First-principles data

* MgCdSe2 (P-4m2), Se on Cd's site: r2SCAN+rVV10 with HSE06 band edges zero-phonon transition energy for electron capture by the q = +1 defect 1.76 eV, Franck–Condon shift for electron capture at charge +1 0.64 eV, mean phonon energy ħω for electron capture at q = +1 22 meV, lower bound on the Huang–Rhys factor S for electron capture in charge state +1 28.6, classical ΔE_b for nonradiative electron capture at charge +1 0.49 eV, free-to-bound emission peak (radiative electron capture, initial q = +1) 1.12 eV
* wurtzite GaN (#186), lithium atom occupying a gallium lattice site adjacent to an iron atom occupying a gallium lattice site: HSE06 association energy (positive if bound) for Fermi level at the valence band maximum 0.41 eV, association energy (positive if bound) for Fermi level in the middle of the gap 0.09 eV, association energy (positive if bound) for Fermi level at the conduction band minimum -0.35 eV, association energy (positive if bound) for neutral pair from neutral constituents 0.32 eV